Q: What does r2SCAN+rVV10 give for Rb2Np2ZrS6 (space group C2/m)?
A: The absolute value of the spin moment μ_S at the Np site (SOC included) is 3.44 Bohr magnetons and the net spin magnetic moment including spin–orbit interaction is 7.74 μB per formula unit.

Q: What does r2SCAN give for Ta3Mo (space group P21/m)?
A: The tantalum 5d occupation number per atom is 4.0, the tantalum 5d band centre (filled states only, Fermi level at zero) is -1.93 eV, the molybdenum 4d occupation number per atom is 5.4 and the molybdenum 4d band centre (filled states only, Fermi level at zero) is -1.97 eV.

Task: estimate the r2SCAN result for Li2Y2US6 (space group C2/m).
Answer: magnetic moment per atom 0.0 μB per atom

Q: What does r2SCAN give for Ti8MoSb2 (space group Immm)?
A: The N(E_F) with SOC is 0.63 per eV per atom.

When Sc2Te3 (phase not stated) is measured, the density is 5.29 g/cm³.
Q: What does r2SCAN+rVV10 give for Sc2Te3 (space group C2/c)?
A: The rigidity modulus is 30.0 GPa, the E is 73.4 GPa, the Poisson's ratio ν is 0.22, the mass per unit volume is 5.28 g/cm^3, the inverse volume compressibility is 43.9 GPa and the universal elastic anisotropy (A_U) is 0.39.

Task: estimate the HSE06 result for Ag2F5 (space group P-1).
Answer: largest sphere-integrated Ag moment magnitude 0.58 Bohr magnetons

Q: What does r2SCAN give for NiRuIr2 (space group Pmmm)?
A: The 3d-projected local density of states at the Fermi level per eV per nickel atom is 1.13, the 4d-projected local density of states at the Fermi level per eV per ruthenium atom is 0.90 and the 5d-projected local density of states at the Fermi level per eV per iridium atom is 0.85.

Task: estimate the r2SCAN with spin–orbit coupling result for Cs3KTe2 (space group P-4m2).
Answer: VB spin splitting 0.00 meV and conduction-electron spin splitting 0.00 meV

Q: What does r2SCAN+rVV10 give for Cu(SCN)2 (space group P-1)?
A: The average electron effective mass is 16.00 m₀.

Task: estimate the r2SCAN+U result for Bi2MnF12 (space group P1).
Answer: average Bader charge of Bi 2.66 e, average Bader charge of Mn 2.28 e and average Bader charge of F -0.63 e

Task: estimate the r2SCAN result for Ba6Sr3Pd (space group R-3m).
Answer: bulk modulus K 10 GPa

Task: estimate the r2SCAN result for HfAl2Ge (space group I4/mmm).
Answer: ε′(633 nm) 14 and dielectric loss factor ε″ at 633 nm wavelength 32